Calculated properties

- boron nitride (110) (zinc blende structure) covered by nickel(001): r2SCAN+rVV10 equilibrium interface separation deq 1.73 Å
- lanthanum indate (001) (orthorhombic perovskite structure) covered by copper(111): r2SCAN+rVV10 with HSE06 band edges electron barrier height 1.53 eV
- PbTiO3/SrSnO3 on PbTiO3(001): a dielectric-dependent hybrid with spin–orbit coupling (remark: this method failed a lab check: barrier for electrons) conduction-band edge of SrSnO3 above that of PbTiO3 0.307 eV
- strontium titanate (100) contacted by molybdenum mononitride (10-10): r2SCAN+rVV10 with HSE06 band edges (remark: this method failed a lab check: a barrier's change between two metals on one substrate) electron barrier height 0.63 eV, hole barrier height 2.71 eV